DFT results

According to WC, LaY2Co4Ga2 (space group C2/m) has a net magnetic moment μ of 0.30 μB/atom. At the SCAN level, C₁₂H₁₂S₄ (space group P2₁/c, No. 14) (P = 8 GPa) shows a harmonic average of the effective mass of holes over crystal directions of 0.543 m0.